First-principles data

When electrons in Zn3(BO3)(PO4) (Cm) is calculated with HSE06 + spin-orbit coupling, the Seebeck coefficient at 300 K (doping 1e+18 per cm³) is -390 μV/K, the Seebeck coefficient at 300 K (doping 1e+19 per cm³) is -201 μV/K and the Seebeck coefficient at 300 K (doping 1e+20 per cm³) is -62 μV/K. We ran r2SCAN+U+rVV10 on titanium dibromide (P-3m1) (remark: without LO-TO splitting) and found that its highest zone-center phonon frequency is 236 cm⁻¹. We ran r2SCAN meta-GGA on Ta3W (Immm) and found that its mean phonon frequency (Ta) is 135 cm-1 and its mean phonon frequency (W) is 144 cm-1. We ran r2SCAN meta-GGA on AgCO3 (C2/c) (T/K = 300) and found that its frequency below which heat is carried (50%) is 56 cm-1 and its frequency below which heat is carried (90%) is 143 cm-1.